Computed values

## SrPbSn2O6 (Imm2)
HSE06 hybrid DFT results
calculated direct band gap: 3.789 eV

## Pb2Ba2SbSe2Br (I4/mmm)
r2SCAN meta-GGA results
mean atomic volume: 36.1 Å³ per atom